Calculated properties

- LaTiI6 (R3): r²SCAN+rVV10 volume 41 Å³/atom